Simulation summary

MnPt4Zn (P4/mmm) | r²SCAN (remark: not the ground state) | N(E) within ~0.2 eV of E_F 0.484 states/eV per atom | spin polarization around the Fermi energy 21.73 % | largest on-site spin moment 3.815 μ_B
VMo2 (P21/m) | SCAN | N(E) within ~0.2 eV of E_F 0.606 states/eV per atom
FeV2TeO5 (Cm) | vdW-DF2 | N(E) within ~0.2 eV of E_F 0.616 states/eV per atom | spin polarization around the Fermi energy 14.76 % | largest on-site spin moment 1.688 μ_B
layered perovskite Sr2RuO4 (I4/mmm), at 15 GPa | r²SCAN | N(E) within ~0.2 eV of E_F 0.426 states/eV per atom
TaNbS4 (P2/m) | LDA | N(E) within ~0.2 eV of E_F 0.490 states/eV per atom
Hf2TaW6 (C2/m), on the lattice of Ti2TaW6 | HSE06 | N(E) within ~0.2 eV of E_F 0.573 states/eV per atom
Nb3MoRu2 (P4/mmm), -0.75% uniaxial strain along [001] | r²SCAN (remark: doubtful: the k-mesh, or the interpolation on it, may be too coarse) | N(E) within ~0.2 eV of E_F 0.708 states/eV per atom
Ti4NiAu3 (P4/mmm) | r²SCAN | N(E) within ~0.2 eV of E_F 1.246 states/eV per atom